Relaxed structures from a DFT study of these cases:
- an O vacancy with added N near the interface of amorphous La2O3 on amorphous SiO2
- an O vacancy near the interface of amorphous La2O3 on amorphous SiO2

They can include metastable forms and reference structures, such as a clean host or a free molecule. Learned potentials proposed many of the starting structures, and made any amorphous part.

A periodic cell (La36NO123Si35, charge +4, net moment 1 μB), relaxed in HSE06:
195
Lattice="11 0 0 0 11 0 0 0 26.0342" pbc="T T T"
Si 1.497 3.929 0.009
O 4.838 5.809 0.293
O 5.888 8.179 0.27
La 1.462 0.887 0.356
O 1.055 8.19 0.367
La 8.909 3.012 0.689
O 7.571 10.94 0.66
O 10.133 0.458 0.842
O 2.874 3.377 0.755
La 10.449 6.457 0.834
O 0.298 3.394 0.974
O 3.124 10.506 1.006
La 2.912 7.102 1.355
O 6.126 3.213 1.517
O 8.836 4.947 2.171
La 7.426 8.969 2.297
O 5.494 10.628 2.327
O 1.06 6.09 2.549
O 9.632 8.203 2.53
La 6.425 5.26 2.666
O 8.84 2.092 2.865
O 1.497 1.01 3.05
La 2.381 4.024 3.098
La 6.653 1.479 3.159
O 4.082 5.602 3.2
La 10.278 0.076 3.319
O 2.905 8.358 3.314
La 3.334 10.573 3.304
O 6.473 7.482 3.86
O 8.086 10.382 4.129
La 9.525 3.981 4.167
La 0.169 7.436 4.247
O 7.053 3.893 4.439
O 3.503 2.885 4.784
La 4.189 7.238 4.938
O 0.888 4.181 5.013
O 10.343 1.653 5.097
O 0.135 9.629 5.172
O 6.201 1.247 5.486
O 9.371 6.366 5.474
La 1.6 1.829 5.583
La 7.776 8.328 5.785
O 3.112 10.727 5.768
O 1.914 7.337 6.01
La 5.394 3.502 6.088
La 8.44 1.055 6.211
O 5.525 8.357 6.622
O 4.224 5.539 6.692
La 1.567 9.457 6.904
La 1.905 5.181 6.982
La 5.14 10.723 7.07
O 7.765 10.273 7.359
O 9.112 2.84 7.712
La 9.064 5.453 7.674
O 1.867 2.681 7.784
O 6.725 4.719 7.864
O 5.443 1.972 8.126
O 8.005 7.499 8.052
O 0.229 5.781 8.372
La 5.67 6.652 8.435
O 0.156 10.528 8.644
O 3.407 10.626 8.733
La 7.321 2.905 9.246
La 3.424 1.938 9.333
La 10.856 2 9.283
O 3.2 6.962 9.305
La 9.092 9.503 9.261
O 8.806 1.183 10.135
O 8.905 4.906 10.204
La 1.764 9.794 10.497
La 0.232 5.789 10.621
N 2.881 7.051 10.557
O 0.768 3.566 10.688
O 10.738 8.362 10.671
O 1.856 1.031 10.788
O 6.113 6.659 10.853
O 3.556 8.067 11.216
O 3.822 3.53 11.283
O 6.41 2.708 11.45
O 8.179 9.649 11.413
La 6.096 8.71 11.837
La 7.769 5.308 12.133
Si 5.099 3.228 12.241
La 8.131 1.019 12.303
O 5.643 10.97 12.427
La 1.696 2.636 12.496
La 3.858 6.123 12.824
La 9.901 8.674 12.843
O 1.23 9.595 12.85
O 10.729 1.517 12.881
O 10.23 6.219 12.876
O 5.513 4.598 12.997
O 1.611 5.147 13.099
O 4.474 2.155 13.329
O 8.552 3.322 13.269
O 7.784 7.547 13.349
Si 4.81 0.585 13.655
Si 0.294 5.609 13.948
O 5.359 7.624 13.908
O 3.334 10.927 13.851
O 9.39 10.669 13.99
Si 1.941 10.142 14.184
Si 10.477 0.813 14.324
Si 9.242 3.437 14.72
O 10.607 4.358 14.697
Si 6.807 7.72 14.655
O 0.908 0.211 14.893
O 5.786 0.53 14.945
O 0.736 6.794 15.005
O 2.341 8.854 15.097
O 9.768 1.982 15.245
O 7.031 9.214 15.243
O 3.307 6.316 15.389
O 8.118 4.14 15.672
Si 2.066 7.399 15.727
O 7.203 6.63 15.776
Si 6.497 10.536 16.016
O 5.494 4.779 16.178
Si 7.086 5.142 16.418
Si 4.088 5.442 16.605
O 7.705 0.306 16.759
O 2.992 4.344 17.026
O 5.354 10.097 17.051
O 2.016 7.549 17.324
O 0.946 2.843 17.77
O 4.357 6.512 17.78
O 7.483 5.112 17.991
Si 8.245 1.102 18.061
O 9.849 1.318 18.068
O 7.51 2.537 18.22
Si 2.356 3.47 18.23
Si 3.225 7.491 18.426
O 3.444 2.329 18.571
Si 5.162 9.83 18.625
Si 10.698 2.518 18.754
O 3.861 8.907 18.777
O 9.705 3.802 18.884
Si 8.085 3.9 18.895
O 6.519 9.117 19.195
O 4.878 0.228 19.385
O 7.909 0.294 19.403
O 1.985 4.367 19.535
Si 3.793 1.337 19.798
O 2.673 6.866 19.777
Si 7.657 9.874 20.075
O 0.276 2.13 20.225
O 2.442 0.6 20.282
O 9.094 9.157 20.317
O 7.606 4.045 20.436
Si 2.504 5.485 20.57
O 4.41 2.26 20.988
Si 1.097 1.023 21.078
O 3.933 4.932 21.101
O 0.106 10.771 21.212
O 0.417 8.186 21.265
Si 10.332 9.378 21.361
O 6.921 10.15 21.485
O 1.535 5.882 21.819
Si 4.441 3.613 21.855
Si 7.482 3.819 22.015
Si 1.423 7.443 22.289
O 2.977 8.001 22.303
O 1.636 1.594 22.509
O 8.034 2.359 22.509
O 5.912 3.874 22.456
O 8.21 5.002 22.839
O 9.658 9.388 22.829
Si 6.417 10.024 22.961
O 3.518 3.412 23.188
O 4.875 9.599 23.218
Si 3.968 8.277 23.523
O 6.508 0.465 23.719
Si 2.498 2.232 23.709
O 0.925 7.754 23.801
O 7.277 8.935 23.786
Si 7.654 1.633 23.906
O 4.954 7.077 23.968
Si 8.866 8.686 24.004
O 9.143 7.115 24.15
Si 8.433 5.657 24.288
O 8.943 0.911 24.61
O 3.427 1.369 24.724
O 1.397 2.981 24.682
O 1.06 10.323 24.78
O 3.137 8.636 24.89
O 7.091 2.687 24.968
Si 1.439 8.809 24.963
O 7.016 5.937 25.074
O 9.36 4.852 25.298
Si 5.701 6.841 25.409
O 9.245 9.339 25.443
La 4.983 3.543 25.581
O 1.543 5.506 25.898
Si 8.983 10.885 25.909
La 5.017 10.492 25.983

A periodic cell (La36NO123Si35, charge +3, net moment 2 μB), relaxed in HSE06:
195
Lattice="11 0 0 0 11 0 0 0 26.0342" pbc="T T T"
O 4.766 5.827 0.28
O 0.996 8.196 0.322
O 5.802 8.201 0.275
La 1.346 0.873 0.374
O 7.472 10.902 0.647
O 2.815 3.349 0.749
La 8.83 3.032 0.801
O 10.03 0.451 0.889
O 0.246 3.341 0.937
La 10.37 6.497 0.856
O 3.023 10.523 1.016
La 2.841 7.144 1.379
O 6.069 3.247 1.519
O 8.769 4.912 2.275
O 5.382 10.684 2.315
La 7.252 8.992 2.371
O 9.45 8.169 2.484
O 0.964 6.184 2.561
La 6.33 5.302 2.702
O 1.316 0.942 3.025
O 8.657 2.044 2.957
La 2.223 4.048 3.062
La 6.461 1.547 3.199
O 3.954 5.63 3.15
O 2.91 8.436 3.29
La 3.23 10.648 3.329
La 10.129 0.033 3.359
O 6.326 7.483 3.915
O 7.89 10.322 4.243
La 10.856 7.373 4.28
O 6.786 3.878 4.43
La 9.33 3.938 4.369
O 3.346 2.818 4.678
O 0.699 4.097 4.892
La 4.037 7.242 4.919
O 10.853 9.531 5.1
O 10.203 1.572 5.172
O 5.974 1.253 5.53
O 9.198 6.148 5.548
La 1.433 1.814 5.605
O 2.931 10.782 5.804
O 1.668 7.324 5.981
La 7.518 8.401 5.957
La 5.146 3.471 6.058
La 8.203 1.012 6.178
O 3.936 5.484 6.503
O 5.343 8.23 6.747
La 1.582 5.19 6.903
La 1.377 9.447 6.88
La 4.835 10.727 7.262
O 8.651 2.99 7.474
O 7.41 10.394 7.493
O 1.501 2.82 7.734
La 8.674 5.569 7.844
O 8.401 7.81 8.046
O 6.266 4.821 8.096
O 4.93 2.014 8.164
O 10.883 5.266 8.519
La 4.812 6.495 8.527
O 3.138 9.735 8.548
O 0.185 10.687 8.578
O 2.801 5.42 9.085
La 10.495 2.738 9.179
La 6.992 2.791 9.187
La 9.174 9.719 9.194
La 3.136 2.981 9.404
O 8.755 1.266 10.019
O 8.604 4.398 10.085
La 0.9 5.999 10.449
La 1.778 10.179 10.354
O 10.95 8.405 10.525
O 0.975 3.668 10.714
O 2.445 1.318 10.827
N 3.089 7.638 10.918
O 5.922 6.595 11.09
O 3.766 8.535 11.435
O 8.406 9.68 11.409
O 6.505 2.689 11.514
O 4.024 3.824 11.602
La 6.381 8.703 11.872
La 7.94 5.17 12.068
La 8.296 1.026 12.232
Si 5.3 3.236 12.427
O 5.877 10.941 12.435
La 1.863 2.654 12.582
O 10.524 6.188 12.656
La 10.156 8.642 12.714
O 10.899 1.459 12.772
La 4.228 6.061 12.824
O 1.403 9.613 12.789
O 1.886 5.156 13.066
O 5.868 4.513 13.244
O 8.729 3.294 13.251
O 8.047 7.515 13.34
O 4.625 2.1 13.393
Si 5.005 0.525 13.649
Si 0.513 5.606 13.808
O 3.555 10.837 13.842
O 5.622 7.637 13.949
O 9.59 10.626 13.943
Si 2.126 10.116 14.126
Si 10.666 0.776 14.239
O 10.794 4.362 14.564
Si 9.445 3.424 14.687
Si 7.083 7.696 14.658
O 1.126 0.242 14.81
O 5.981 0.474 14.939
O 0.891 6.777 14.909
O 2.475 8.832 15.067
O 10.007 1.971 15.173
O 7.299 9.179 15.283
O 3.483 6.3 15.378
O 8.335 4.098 15.684
Si 2.211 7.363 15.665
O 7.455 6.59 15.77
Si 6.693 10.491 16.011
O 5.674 4.788 16.194
Si 7.281 5.111 16.405
Si 4.247 5.424 16.598
O 7.863 0.307 16.761
O 3.154 4.303 16.991
O 5.531 10.053 17.029
O 2.118 7.487 17.268
O 1.027 2.863 17.726
O 4.464 6.479 17.798
O 7.638 5.099 17.989
Si 8.356 1.097 18.076
O 9.958 1.311 18.09
O 7.624 2.533 18.237
Si 2.444 3.476 18.189
Si 3.311 7.469 18.386
O 3.478 2.305 18.581
Si 5.24 9.816 18.588
Si 10.812 2.52 18.748
O 3.924 8.908 18.688
O 9.817 3.795 18.921
Si 8.198 3.893 18.919
O 6.56 9.1 19.233
O 4.933 0.218 19.334
O 7.974 0.284 19.401
O 2.045 4.413 19.455
Si 3.839 1.301 19.791
O 2.762 6.888 19.759
Si 7.686 9.883 20.099
O 0.416 2.125 20.203
O 2.511 0.529 20.291
O 9.108 9.147 20.34
O 7.697 4.044 20.452
Si 2.552 5.497 20.53
O 4.446 2.225 20.985
Si 1.165 0.984 21.073
O 3.949 4.897 21.085
O 0.432 8.185 21.236
O 0.125 10.77 21.201
Si 10.351 9.375 21.372
O 6.944 10.21 21.493
Si 4.46 3.583 21.847
O 1.564 5.888 21.765
Si 7.51 3.822 22.029
Si 1.438 7.442 22.258
O 2.98 8.022 22.273
O 5.932 3.873 22.422
O 1.684 1.55 22.507
O 8.048 2.368 22.544
O 9.684 9.372 22.84
O 8.203 5.013 22.87
Si 6.412 10.057 22.962
O 3.541 3.379 23.18
O 4.868 9.621 23.186
Si 3.952 8.31 23.505
O 6.477 0.494 23.723
Si 2.508 2.213 23.719
O 0.929 7.742 23.765
O 7.273 8.953 23.762
Si 7.629 1.654 23.941
O 4.918 7.102 23.959
Si 8.855 8.693 24.01
O 9.118 7.119 24.173
Si 8.388 5.67 24.326
O 8.899 0.907 24.641
O 1.387 2.985 24.646
O 3.419 1.358 24.749
O 1.004 10.33 24.743
O 3.104 8.685 24.858
Si 1.401 8.82 24.929
O 7.057 2.71 24.992
O 6.96 5.971 25.079
O 9.282 4.865 25.363
Si 5.637 6.863 25.415
O 9.217 9.347 25.445
La 4.935 3.56 25.61
O 1.48 5.489 25.929
Si 8.899 10.874 25.935
Si 1.446 3.91 26.027
La 4.918 10.525 25.989

A periodic cell (La36NO123Si35, charge +2, net moment 1 μB), relaxed in HSE06:
195
Lattice="11 0 0 0 11 0 0 0 26.0342" pbc="T T T"
O 4.757 5.814 0.256
O 1 8.188 0.331
O 5.798 8.189 0.272
La 1.359 0.873 0.391
O 7.475 10.888 0.628
O 2.812 3.337 0.747
La 8.831 3.028 0.811
O 10.031 0.45 0.877
O 0.242 3.34 0.932
La 10.377 6.478 0.881
O 3.04 10.513 1.014
La 2.852 7.13 1.393
O 6.081 3.236 1.516
O 8.785 4.904 2.27
O 5.395 10.677 2.326
La 7.276 8.982 2.387
O 9.467 8.15 2.482
O 0.982 6.167 2.564
La 6.355 5.298 2.716
O 1.335 0.933 2.981
O 8.669 2.039 2.954
La 2.266 4.024 3.081
O 3.976 5.625 3.137
La 6.478 1.542 3.229
O 2.923 8.42 3.297
La 3.237 10.634 3.337
La 10.148 0.026 3.361
O 6.354 7.468 3.901
O 7.919 10.313 4.237
La 10.905 7.37 4.296
O 6.804 3.882 4.428
La 9.364 3.926 4.389
O 3.394 2.767 4.656
O 0.742 4.056 4.888
La 4.064 7.226 4.941
O 10.93 9.54 5.066
O 10.232 1.558 5.163
O 6.048 1.261 5.541
O 9.264 6.102 5.539
La 1.462 1.796 5.62
O 2.979 10.78 5.799
O 1.695 7.298 5.982
La 7.55 8.396 5.977
La 5.18 3.473 6.081
La 8.254 1.002 6.219
O 3.952 5.459 6.462
O 5.394 8.205 6.736
La 1.607 5.167 6.932
La 1.435 9.431 6.898
La 4.889 10.701 7.261
O 8.666 3.002 7.442
O 7.429 10.365 7.489
O 1.492 2.785 7.729
La 8.714 5.569 7.861
O 8.516 7.819 8.004
O 6.29 4.819 8.082
O 4.958 1.994 8.153
O 10.916 5.26 8.548
O 3.24 9.665 8.511
La 4.812 6.474 8.598
O 0.261 10.562 8.581
O 2.846 5.329 9.035
La 7.004 2.8 9.184
La 10.504 2.776 9.225
La 9.24 9.696 9.232
La 3.131 2.881 9.417
O 8.766 1.272 10.004
O 8.627 4.376 10.067
La 1.933 9.945 10.422
La 0.993 6.004 10.505
O 10.921 8.402 10.581
O 1.035 3.624 10.715
O 2.487 1.21 10.856
O 6.019 6.607 10.955
N 2.947 7.504 10.964
O 8.372 9.699 11.423
O 6.493 2.722 11.502
O 3.788 8.363 11.529
O 3.999 3.817 11.562
La 6.3 8.714 11.84
La 7.909 5.206 12.039
La 8.277 1.034 12.221
Si 5.286 3.292 12.407
O 5.846 10.977 12.427
La 1.906 2.581 12.582
La 4.129 6.166 12.747
O 10.526 6.194 12.657
La 10.121 8.649 12.736
O 10.866 1.515 12.791
O 1.372 9.633 12.841
O 1.849 5.088 13.128
O 5.838 4.594 13.183
O 8.694 3.325 13.254
O 8.017 7.509 13.333
O 4.641 2.153 13.403
Si 4.989 0.568 13.644
Si 0.485 5.605 13.829
O 5.593 7.686 13.934
O 3.522 10.909 13.862
O 9.568 10.662 13.954
Si 10.633 0.823 14.248
Si 2.103 10.164 14.158
O 10.705 4.438 14.641
Si 7.048 7.707 14.639
Si 9.392 3.455 14.695
O 1.101 0.302 14.825
O 5.97 0.484 14.934
O 0.881 6.822 14.892
O 2.456 8.897 15.122
O 9.967 2.007 15.19
O 7.292 9.181 15.29
O 3.456 6.35 15.376
O 8.26 4.088 15.697
Si 2.186 7.407 15.666
O 7.403 6.6 15.764
Si 6.675 10.494 15.999
O 5.624 4.795 16.193
Si 7.228 5.123 16.399
Si 4.204 5.453 16.578
O 7.836 0.306 16.774
O 3.105 4.337 16.977
O 5.503 10.059 17.014
O 2.085 7.505 17.277
O 1.004 2.874 17.733
O 4.433 6.491 17.796
O 7.592 5.112 17.988
Si 8.331 1.107 18.077
O 9.933 1.323 18.095
O 7.596 2.541 18.238
Si 2.42 3.499 18.178
Si 3.285 7.483 18.384
O 3.466 2.332 18.561
Si 5.221 9.828 18.573
Si 10.784 2.536 18.748
O 3.908 8.919 18.692
O 9.788 3.811 18.909
Si 8.167 3.907 18.908
O 6.548 9.119 19.216
O 4.912 0.234 19.315
O 7.959 0.302 19.413
O 2.03 4.425 19.457
Si 3.823 1.323 19.769
O 2.743 6.902 19.762
Si 7.672 9.893 20.091
O 0.383 2.144 20.208
O 2.489 0.559 20.266
O 9.099 9.157 20.327
O 7.679 4.053 20.447
Si 2.539 5.51 20.53
O 4.432 2.242 20.965
Si 1.147 1.001 21.066
O 3.938 4.911 21.084
O 0.422 8.194 21.236
O 0.116 10.778 21.187
Si 10.34 9.384 21.363
O 6.928 10.197 21.488
Si 4.447 3.592 21.841
O 1.55 5.897 21.766
Si 7.499 3.822 22.023
Si 1.427 7.451 22.262
O 2.97 8.027 22.273
O 5.92 3.874 22.414
O 1.675 1.552 22.5
O 8.039 2.366 22.531
O 9.669 9.383 22.828
O 8.198 5.007 22.866
Si 6.402 10.059 22.961
O 3.527 3.381 23.169
O 4.859 9.622 23.18
Si 3.946 8.311 23.505
O 6.469 0.5 23.71
Si 2.502 2.213 23.718
O 0.918 7.749 23.768
O 7.268 8.962 23.765
Si 7.628 1.652 23.933
O 4.92 7.105 23.946
Si 8.852 8.694 24.002
O 9.111 7.119 24.142
Si 8.389 5.669 24.321
O 8.897 0.894 24.621
O 1.382 2.982 24.643
O 3.42 1.36 24.739
O 1.006 10.327 24.753
O 3.101 8.675 24.858
Si 1.4 8.816 24.942
O 7.063 2.71 24.983
O 6.96 5.973 25.068
O 9.282 4.869 25.358
Si 5.632 6.856 25.405
O 9.228 9.341 25.434
La 4.938 3.544 25.626
O 1.484 5.484 25.921
Si 8.904 10.87 25.924
Si 1.445 3.907 26.028
La 4.939 10.513 26.01

A periodic cell (La36NO123Si35, charge +2, net moment 1 μB), relaxed in HSE06:
195
Lattice="11 0 0 0 11 0 0 0 26.0342" pbc="T T T"
La 4.951 10.443 0.096
La 1.361 0.896 0.343
O 4.762 5.757 0.263
O 5.806 8.132 0.324
O 0.974 8.158 0.374
O 2.745 3.384 0.708
O 7.467 10.824 0.678
O 10.025 0.444 0.836
La 8.776 3.002 0.76
O 0.171 3.331 0.877
La 10.307 6.44 0.864
O 3.02 10.529 1.035
La 2.79 6.965 1.373
O 5.96 3.158 1.548
O 8.706 4.909 2.186
O 0.905 6.044 2.549
O 9.486 8.123 2.486
La 7.305 8.944 2.476
O 5.349 10.591 2.464
La 6.295 5.255 2.675
O 1.358 1.109 2.883
O 8.596 2.037 2.866
La 2.286 3.846 3.096
O 3.946 5.548 3.163
La 10.156 0.135 3.274
La 6.445 1.508 3.325
O 2.755 8.261 3.281
La 3.024 10.525 3.366
O 6.321 7.447 3.956
La 0.095 7.502 4.182
La 9.391 3.989 4.3
O 6.821 3.919 4.414
O 8.046 10.219 4.358
O 3.434 2.667 4.704
O 0.454 9.775 4.704
O 0.821 4.005 4.924
La 4.042 7.206 4.93
O 10.198 1.705 5.009
O 9.457 6.08 5.533
O 6.205 1.303 5.658
La 1.396 1.763 5.666
O 3.032 10.763 5.804
La 5.213 3.468 6.066
O 1.681 7.377 6.065
La 7.463 8.412 6.052
La 8.515 0.911 6.364
O 3.941 5.459 6.468
O 5.308 8.175 6.806
La 1.582 5.184 6.894
La 1.385 9.529 6.903
La 4.899 10.789 7.247
O 8.751 3.006 7.493
O 7.314 10.325 7.564
O 10.527 10.914 7.654
O 1.477 2.779 7.756
La 8.777 5.571 7.796
O 6.347 4.832 8.027
O 8.515 7.815 8.026
O 4.947 2.044 8.179
O 3.08 9.925 8.544
O 10.945 5.276 8.578
La 4.84 6.434 8.556
O 2.864 5.295 9.034
La 7.021 2.817 9.156
La 10.492 2.783 9.217
La 9.186 9.772 9.169
La 3.126 2.868 9.421
O 8.768 1.279 10.027
O 8.634 4.386 10.061
La 1.094 5.94 10.484
O 0.076 8.833 10.457
O 1.058 3.646 10.741
La 2.198 9.934 10.652
O 2.489 1.23 10.924
O 6.089 6.579 11.007
N 3.067 7.451 10.962
O 8.387 9.726 11.428
O 6.489 2.691 11.477
O 4.011 3.823 11.579
O 3.861 8.324 11.588
La 6.368 8.692 11.86
La 7.93 5.22 12.017
La 8.272 1.052 12.229
Si 5.303 3.273 12.399
O 5.801 10.941 12.41
La 1.921 2.624 12.625
O 10.617 6.305 12.601
La 10.168 8.746 12.672
O 10.906 1.513 12.808
La 4.195 6.138 12.803
O 1.419 9.581 12.969
O 1.882 5.123 13.134
O 8.701 3.317 13.242
O 5.881 4.557 13.187
O 8.096 7.539 13.345
O 4.654 2.139 13.403
Si 5.001 0.556 13.653
Si 0.513 5.673 13.804
O 3.536 10.909 13.926
O 5.665 7.663 13.952
O 9.592 10.682 13.976
Si 10.655 0.846 14.272
Si 2.123 10.174 14.275
O 10.686 4.506 14.572
Si 9.403 3.483 14.677
Si 7.122 7.713 14.652
O 1.111 0.327 14.882
O 6.032 0.487 14.906
O 0.911 6.855 14.9
O 10.005 2.054 15.193
O 2.481 8.935 15.266
O 7.336 9.188 15.303
O 3.478 6.377 15.404
O 8.273 4.095 15.688
Si 2.197 7.415 15.717
O 7.469 6.608 15.778
Si 6.7 10.496 15.999
O 5.644 4.83 16.187
Si 7.252 5.134 16.402
Si 4.221 5.463 16.599
O 7.848 0.296 16.8
O 3.123 4.334 16.967
O 5.496 10.071 16.979
O 2.075 7.448 17.328
O 0.995 2.897 17.724
O 4.44 6.476 17.837
O 7.601 5.109 17.991
Si 8.335 1.102 18.102
O 9.938 1.32 18.107
O 7.598 2.537 18.231
Si 2.413 3.519 18.173
Si 3.292 7.476 18.417
Si 5.217 9.839 18.542
O 3.443 2.344 18.568
Si 10.786 2.541 18.748
O 3.906 8.925 18.663
O 9.784 3.808 18.923
Si 8.163 3.899 18.911
O 6.549 9.138 19.178
O 4.904 0.246 19.279
O 7.96 0.314 19.449
O 2.019 4.47 19.432
Si 3.809 1.318 19.758
O 2.768 6.93 19.814
Si 7.652 9.892 20.1
O 2.483 0.536 20.25
O 0.401 2.145 20.2
O 9.074 9.147 20.337
O 7.652 4.027 20.44
Si 2.531 5.519 20.541
O 4.417 2.225 20.962
Si 1.142 0.982 21.05
O 3.926 4.897 21.073
O 0.101 10.767 21.161
O 0.398 8.182 21.267
Si 10.32 9.378 21.37
O 6.871 10.155 21.485
Si 4.429 3.579 21.833
O 1.532 5.886 21.774
Si 7.475 3.802 22.017
Si 1.399 7.434 22.297
O 2.941 8.006 22.318
O 5.899 3.853 22.412
O 1.665 1.524 22.488
O 8.016 2.348 22.532
O 8.171 4.999 22.836
O 9.642 9.403 22.831
Si 6.356 10.043 22.97
O 3.494 3.382 23.149
O 4.821 9.6 23.21
Si 3.92 8.288 23.549
O 6.415 0.495 23.695
Si 2.47 2.218 23.699
O 0.887 7.722 23.802
O 7.243 8.968 23.78
Si 7.583 1.628 23.924
O 4.907 7.088 23.979
Si 8.829 8.688 23.994
O 9.085 7.111 24.093
Si 8.374 5.659 24.289
O 8.832 0.852 24.625
O 1.333 2.987 24.601
O 3.381 1.385 24.742
O 0.997 10.29 24.767
O 3.08 8.626 24.91
O 7.024 2.689 24.976
Si 1.377 8.781 24.984
O 6.962 5.959 25.065
O 9.276 4.846 25.304
Si 5.631 6.819 25.428
O 9.213 9.308 25.436
La 4.882 3.474 25.626
O 1.397 5.492 25.856
Si 8.877 10.831 25.93
Si 1.368 3.917 25.986

A periodic cell (La36NO123Si35, charge +1), relaxed in HSE06:
195
Lattice="11 0 0 0 11 0 0 0 26.0342" pbc="T T T"
La 4.902 10.464 0.155
O 4.689 5.817 0.283
O 5.792 8.164 0.33
La 1.332 0.907 0.394
O 0.937 8.163 0.381
O 7.408 10.86 0.645
O 2.685 3.416 0.745
O 9.963 0.492 0.843
La 8.687 3.05 0.787
O 0.094 3.329 0.872
La 10.238 6.47 0.884
O 2.977 10.523 1.123
La 2.722 6.957 1.442
O 5.875 3.242 1.556
O 8.631 4.965 2.195
O 9.503 8.19 2.488
La 7.292 9.032 2.517
O 5.334 10.633 2.494
O 0.811 6.075 2.583
La 6.187 5.364 2.737
O 1.326 1.18 2.882
O 8.48 2.073 2.874
La 2.31 3.791 3.157
La 10.103 0.26 3.276
O 3.861 5.577 3.259
O 2.608 8.278 3.31
La 6.297 1.641 3.367
La 2.998 10.536 3.471
O 6.282 7.518 3.919
La 0.179 7.654 4.124
La 9.3 4.115 4.325
O 8.172 10.177 4.404
O 6.715 4.042 4.468
O 3.44 2.49 4.691
O 0.654 10.081 4.806
O 10.113 1.825 4.974
O 0.815 4.002 4.955
La 4.021 7.38 5.113
O 9.394 6.179 5.504
O 6.29 1.444 5.634
La 1.251 1.754 5.683
O 3.492 9.815 5.805
O 1.615 7.407 6.028
La 7.7 8.301 6.011
La 5.179 3.498 6.22
La 8.432 0.985 6.354
O 3.839 5.494 6.711
La 1.547 5.213 6.841
O 5.581 8.034 6.866
La 1.465 9.552 6.932
O 8.797 3.077 7.502
O 7.517 10.231 7.492
O 1.664 2.83 7.638
La 5.084 10.366 7.572
O 10.673 0.3 7.666
La 8.811 5.586 7.911
O 6.434 4.867 8.05
O 8.877 7.868 7.996
O 5.135 1.962 8.23
O 0.011 5.09 8.547
O 2.822 10.727 8.479
La 4.955 6.671 8.801
La 10.575 2.618 9.026
La 9.377 9.858 9.121
La 7.051 2.929 9.23
La 3.11 2.006 9.329
O 2.558 7.082 9.304
O 5.029 9.049 9.638
O 8.811 1.301 9.978
O 8.708 4.528 10.146
O 0.207 8.846 10.425
O 1.267 3.366 10.572
La 0.952 5.702 10.595
La 2.511 9.478 10.557
N 3.076 6.871 10.658
O 6.135 6.468 10.993
O 2.651 0.781 11.162
O 8.507 9.722 11.312
O 4.08 3.603 11.37
O 6.596 2.619 11.53
La 6.39 8.776 11.504
La 7.936 5.237 12.118
La 8.356 1.034 12.189
Si 5.316 3.176 12.331
O 5.944 10.906 12.435
La 4.193 6.067 12.526
La 2.03 2.443 12.553
O 10.605 6.228 12.624
La 10.25 8.722 12.59
O 10.913 1.502 12.769
O 1.632 9.386 12.888
O 5.793 4.491 13.136
O 1.842 4.981 13.058
O 8.746 3.276 13.251
O 8.13 7.561 13.26
O 4.657 2.058 13.356
Si 5.091 0.502 13.645
O 5.625 7.697 13.688
Si 0.533 5.581 13.805
O 9.691 10.602 13.949
O 3.688 10.758 13.959
Si 10.72 0.799 14.219
Si 2.236 10.073 14.199
Si 7.047 7.719 14.47
O 10.703 4.464 14.632
O 1.22 0.276 14.721
Si 9.44 3.42 14.685
O 6.105 0.525 14.916
O 0.972 6.775 14.859
O 10.06 1.981 15.179
O 2.485 8.889 15.288
O 7.25 9.133 15.268
O 3.529 6.331 15.367
O 7.337 6.533 15.569
O 8.288 4.044 15.675
Si 2.243 7.35 15.683
Si 6.714 10.473 15.981
O 5.634 4.717 16.183
Si 7.232 5.102 16.316
Si 4.227 5.402 16.561
O 7.882 0.228 16.811
O 3.098 4.3 16.942
O 5.493 10.111 16.97
O 2.093 7.357 17.297
O 0.977 2.866 17.731
O 4.455 6.403 17.817
O 7.608 5.127 17.913
Si 8.317 1.092 18.096
O 9.92 1.306 18.142
O 7.591 2.54 18.191
Si 2.388 3.515 18.164
Si 3.311 7.417 18.378
Si 5.195 9.831 18.516
O 3.42 2.353 18.596
O 3.911 8.879 18.596
Si 10.764 2.542 18.758
O 9.767 3.817 18.893
Si 8.145 3.918 18.855
O 6.528 9.141 19.166
O 4.84 0.213 19.286
O 1.974 4.491 19.401
O 7.899 0.343 19.455
Si 3.768 1.304 19.77
O 2.792 6.923 19.801
Si 7.614 9.909 20.094
O 0.367 2.175 20.225
O 2.429 0.541 20.261
O 9.046 9.18 20.326
O 7.64 4.058 20.395
Si 2.494 5.524 20.524
O 4.386 2.191 20.984
Si 1.103 1.005 21.074
O 3.86 4.859 21.072
O 0.051 10.8 21.192
O 0.367 8.215 21.265
Si 10.28 9.403 21.375
O 6.831 10.149 21.48
Si 4.396 3.558 21.834
O 1.496 5.919 21.752
Si 7.452 3.844 21.978
Si 1.367 7.463 22.294
O 2.907 8.037 22.317
O 5.874 3.874 22.36
O 1.639 1.541 22.509
O 7.999 2.404 22.525
O 8.12 5.052 22.811
O 9.59 9.406 22.828
Si 6.31 10.088 22.966
O 3.492 3.363 23.173
O 4.774 9.645 23.2
O 6.373 0.556 23.648
Si 3.878 8.335 23.553
Si 2.44 2.224 23.733
O 0.854 7.747 23.799
O 7.192 9.028 23.801
Si 7.54 1.68 23.911
O 4.863 7.135 23.986
Si 8.773 8.724 24.008
O 9.004 7.144 24.122
Si 8.302 5.682 24.286
O 8.784 0.895 24.613
O 1.31 3.017 24.618
O 3.333 1.388 24.789
O 0.951 10.31 24.798
O 3.039 8.671 24.911
O 6.963 2.729 24.967
O 6.876 5.953 25.049
Si 1.338 8.799 24.999
O 9.205 4.869 25.298
Si 5.577 6.857 25.44
O 9.183 9.356 25.435
La 4.832 3.533 25.646
O 1.322 5.508 25.889
Si 8.826 10.878 25.921
Si 1.304 3.933 26.015
